DFT results

Calculations on the reaction HF(g) → HF(surface, split or whole) on clean p(2×2)-reconstructed Ge(100) surface with asymmetric (buckled) dimers after uptake of 1.6 HF/nm² (surface unit cell of 1.28 nm²) with RPBE//r2SCAN+rVV10 (remark: r2SCAN+rVV10 missed its lab check on metals) yield a mean reaction energy (from zero up to this coverage) of -1.06 eV and a mean reaction energy (from 0.8 per nm² up to this coverage) of -1.06 eV.
With r2SCAN-D4//ωB97X-D3(BJ), we obtain for the gas-phase ion-pair formation e⁻ + La(tBu)Cl2 → La(tBu)Cl⁺ (rearranged) + Cl⁻ + e⁻ (remark: not checked against measurements) a thermochemical threshold energy at 0 K of 6.85 eV.
Calculations on SiO₂ in P3₁21, trigonal (low-quartz structure, shear plane (112̄0), shear direction [0001], all other stresses zero) with r²SCAN (remark: the indices depend on the axes' setting, which may be turned 180° about c from the usual one) yield a distance between the Si-O neighbours that the load stretches most (at 10.1% shear strain) of 1.624 Å and a distance between the Si-O neighbours that the load stretches most (at 10.5% shear strain) of 1.623 Å.
Calculations on LuNi₂Ge₂ in I4/mmm, tetragonal with r²SCAN (remark: not checked against measurements) yield a squared Drude plasma energy (along a) of 20.0 eV² and a squared Drude plasma energy (along c) of 34.9 eV².
With r2SCAN+rVV10, we obtain for SiCl₄ on the bare ruthenium (0001) surface (intact molecule, surface coverage 0.99 nm^-2) (remark: at best metastable, as a reacted form is lower in r2SCAN+rVV10) a net Bader charge on the adsorbate of -0.04 e and a work function change on adsorption of -1.11 eV.
With B3LYP-D4/C-PCM with 12 explicit outer waters, we obtain for aqueous [Ce(HO2)3(H2O)3] (roughly tricapped trigonal prismatic, doublet, ligand bound by 3 O and 3 OH, protonated at coordinated O ×3; ligand, in any protonation state: peroxide) a mean bond length from Ce to the ligand's O of 2.432 Å, a mean bond length from Ce to the ligand's OH of 2.594 Å, a mean bond length from Ce to water of 2.629 Å, a number of hydrogen bonds donated to the outer waters of 9 and a number of hydrogen bonds accepted from the outer waters of 9.
Calculations on interstitial H at the asymmetric 52.2° grain boundary (3 -4 0)/(2 -11 10) (Σ75) in fcc Cu (site ranked 48 of 151 from the most stable by a learned potential, 1.04 solute atoms per nm²) with LAK + Landauer transport (remark: the same calculation in r2SCAN missed its lab check on pure metals' clean boundaries) yield a specific resistance added to the clean boundary's of 0.025 fΩ m², a specific resistance of 0.227 fΩ m², a mean electron reflection probability of 20.9 % and a Landauer conductance per area of 0.9221 ×10¹⁵ S/m².
With rev-vdW-DF2, we obtain for the surface reaction between WCl₅* and SiH₃* giving WCl₄* and SiH₃Cl* on tungsten (110) (remark: this method puts whole depositions too far uphill) a reaction energy (each species adsorbed separately) of -0.05 eV.
Calculations on a Zn atom (bonded to 4 O; 2.96 Å from the defect) at an O vacancy holding two H (charge +2; as one H on metal and a hydroxyl; the missing O was bonded to 2 In and 2 Zn; nearest metals In at 2.2 Å, In at 2.6 Å, Zn at 2.7 Å, Zn at 3.0 Å and In at 3.8 Å) in amorphous multicomponent oxide with In, Ga and Zn cations in a mole ratio of 2:1:2 with r²SCAN (remark: not checked against measurements; a learned potential made the glass; the structure isn't a minimum in HSE06; without the cell's charged background, about 0.2 eV higher per unit of positive charge; with the core hole its sign may differ) yield an initial-state Zn 1s binding-energy shift (relative to its element's mean in the defect-free film) of 0.07 eV and an initial-state Zn 1s binding-energy shift (relative to the same atom without the defect) of 0.21 eV.
With PBE0-D3(BJ)//ωB97X-D3(BJ), we obtain for the gas-phase DI channel e⁻ + MoF₅(SH) → 2e⁻ + MoF₄(SH)⁺ + F (remark: not checked against measurements) a thermochemical threshold energy at 0 K of 12.59 eV.
Calculations on an In atom (with a share of the trapped electrons; neighbours O at 2.11, 2.23, 2.27 and 2.32 Å; nearest metal Zn at 2.53 Å; 2.53 Å from the defect) at interstitial H (charge -1; as a hydroxyl; nearest metals Zn at 2.3 Å, In at 2.5 Å, In at 2.6 Å, In at 2.6 Å and In at 2.8 Å) in amorphous In-Ga-Zn oxide (In:Ga:Zn = 4:1:1) with HSE06 ΔSCF on r2SCAN geometries (remark: not checked against measurements; a learned potential made the glass; it may ionize in a larger cell; metals trap two of the electrons, and in HSE06 such forms are almost never as stable as charge +1; without the cell's charged background, about 0.2 eV higher per unit of positive charge) yield a core-level In 3d binding-energy shift (relative to its element's mean in the defect-free film) of -0.69 eV.
With RPBE//rev-vdW-DF2, we obtain for Mo3Al8 in C2/m a formation energy of -0.32 eV/atom.
Calculations on an O atom (bonded to 2 In and 2 Zn; 3.99 Å from the defect) at an O vacancy (charge 0; the missing O was bonded to 2 In and 1 Ga; nearest metals In at 1.7 Å, In at 1.9 Å, Ga at 2.3 Å, In at 3.3 Å and In at 3.7 Å) in amorphous multicomponent oxide with In, Ga and Zn cations in a mole ratio of 3:1:2 with r²SCAN (remark: not checked against measurements; a learned potential made the glass; it may ionize in a larger cell; with the core hole its sign may differ) yield an initial-state O 1s binding-energy shift (relative to its element's mean in the defect-free film) of -0.75 eV and an initial-state O 1s binding-energy shift (relative to the same atom without the defect) of -0.17 eV.
With r²SCAN, we obtain for an ordered alloy with Y substituting for 1 of 2 Al atoms in AlN in P6₃mc, hexagonal (wurtzite phase, neutral AlYN₂ cell with P3m1 symmetry, Y ordered in complete (0001) layers, under uniaxial tensile stress along [0001]) a volume change (at 15% tensile strain) of 6.9 %, a volume change (at 17.5% tensile strain) of 8.8 %, a volume change (at 20% tensile strain) of 11.1 % and a volume change (at 22.5% tensile strain) of 13.8 %.
With HSE06 on r2SCAN+rVV10 geometries, we obtain for Gd,Si-codoped t-ZrO₂ (P42/nmc) with 12.5% Gd and 6.25% Si on the cation sublattice and 3.12% of O sites vacant for charge compensation (stress-free, Zr₂₆Gd₄Si₂O₆₂ SQS supercell, one configuration) (remark: the same calculation in r2SCAN+rVV10 missed its lab check; the polar phase is strongly distorted; the tetragonal cell is distorted, and is tetragonal only on average) an energy relative to the polar Pca21 phase of -58.4 meV per formula unit.
Calculations on MgO in Fm3̄m, cubic (stretched along [110], otherwise unconstrained) with r²SCAN yield a strain energy (at 1% tensile strain) of 1.0 meV/atom, a strain energy (at 2.5% tensile strain) of 5.7 meV/atom, a strain energy (at 5% tensile strain) of 21.5 meV/atom, a strain energy (at 7.5% tensile strain) of 45.7 meV/atom, a strain energy (at 10% tensile strain) of 76.6 meV/atom and a strain energy (at 12.5% tensile strain) of 112.8 meV/atom.